Compound, System, Functional, Remark, Result
Pt(001) bonded to SrO(001) (rock salt structure), -, r²SCAN+rVV10 with HSE06 band edges, -, electron barrier 2.98 eV
ZrSi2(001)/TiO2(112) (I41/amd) Schottky contact, -, r²SCAN+rVV10 with HSE06 band edges, this method failed a lab check: a barrier's change between two metals on one substrate, electron barrier 0.14 eV; hole barrier 3.45 eV
MoNi4 on Si(110), -, r²SCAN with HSE06 band edges, this method failed its lab check, electron barrier 0.62 eV; hole barrier 0.50 eV
Tm/InP(110), -, r²SCAN with HSE06 band edges, this method failed a lab check: a barrier's change between two contacts on one III–V crystal; this method failed a lab check: a barrier's change between two nitrides or other such compounds on Si or Ge; 4f levels left out, electron barrier -0.17 eV; hole barrier 1.50 eV
"CoSi2 on Si(001), with segregated Ti", -, r²SCAN with HSE06 band edges, this method failed its lab check, electron barrier 0.57 eV; hole barrier 0.55 eV
LaPd3(111)/Ba2TiSi2O8(100) Schottky contact, -, r²SCAN+rVV10 with HSE06 band edges, this method failed a lab check: a barrier's change between two metals on one substrate, electron barrier 1.16 eV; hole barrier 4.70 eV
"CaSi on Si(111), with segregated Ba", -, r²SCAN with HSE06 band edges, this method failed its lab check, electron barrier 0.71 eV; hole barrier 0.41 eV
IrGe4(0001)/rhombohedral MoS2(0001) Schottky contact, -, r²SCAN+rVV10 with HSE06 band edges, this method failed a lab check: a barrier's change between two metals on one substrate, electron barrier 0.40 eV; hole barrier 1.01 eV
"C in place of Si at the interface of CoSi2(001) on Si(001), sevenfold", 1.69×10¹⁴ per cm², DFT (r2SCAN), another sort of site lies lower; an idealized interface; this method failed its lab check, electron barrier 0.53 eV; hole barrier 0.24 eV
Pt2Si/Ge(110), -, r²SCAN with HSE06 band edges, -, electron barrier 0.61 eV; hole barrier 0.04 eV
HfZn2/6H-SiC(000-1), -, r²SCAN with HSE06 band edges, this method failed its lab check, electron barrier 0.31 eV; hole barrier 2.60 eV
monolayer MoSSe (S side down) contacted by CoSi2(110), -, r²SCAN+rVV10 with HSE06 band edges, "this method failed a lab check: a barrier's change between two contacts, against spectra", electron barrier 0.508 eV; hole barrier 1.439 eV